Simulation summary

aqueous [MoO3(HPO4)]²⁻, tetrahedral, singlet, ligand bound by 1 phosphoryl O, protonated at phosphoryl O; ligand, in any protonation state: phosphate / B3LYP-D4/C-PCM with no outer waters / Mo–O(phosphoryl) bond length 1.921 Å / Mo–oxo bond length 1.735 Å